Calculated properties

FeSiAs [F-43m]
functional: DFT (PBE)
remark: doubtful
density of states within about 0.4 eV of the Fermi energy: 0.721 states/eV per atom

Sn2S3Se [P3m1], neutral Se vacancy, 24-atom cell
functional: PBE+D3(BJ)
theoretical occupied-unoccupied gap: 0.152 eV